First-principles data

rhombohedral LaIn2ScO6 (space group R3, rhombohedral) by SevenNet-0 (machine-learned potential) → V/N 13.9 Å³ per atom
monoclinic LaLuY2O6 (space group Cm, monoclinic), (010) surface plane, 3.6 Å film by GGA-PBEsol → ionisation energy 4.61 eV
rhombohedral Nb2Cd3Sb3P (space group R3m, rhombohedral) by r²SCAN → V/N 26.9 Å³ per atom
Ge3Si5 (space group R3m), neutral Ge vacancy (site 1 of 3), 32-atom cell by GGA-PBEsol → calculated highest occupied to lowest unoccupied eigenvalue gap 0.000 eV
rhombohedral Hf3Nb2C5 (space group R-3m, rhombohedral) by r2SCAN+D3(BJ)-ATM → D(E) averaged from about 0.4 eV below to about 0.4 eV above EF 0.263 states/eV per atom
monoclinic MgSn2O3 (space group P21/m, monoclinic), v_Mg[0] defect, 24-atom cell by r2SCANh → calculated maximum gap around the Fermi energy 0.986 eV, calculated highest occupied to lowest unoccupied eigenvalue gap 0.447 eV
CeHfN2 (space group P4/mmm), (110) surface, 9.5 Å film by GGA-PBE → D(E) averaged from about 0.2 eV below to about 0.2 eV above EF 0.854 states/eV per atom
cubic Ni2MnIn (space group Fm-3m, cubic), v_In[0] defect, 32-atom cell by GGA-PBE → D(E) averaged from about 0.4 eV below to about 0.4 eV above EF 0.703 states/eV per atom, spin polarization near the Fermi level -28.50 %, net μ_spin per cell 33.72 μB, largest on-site spin moment 3.649 μB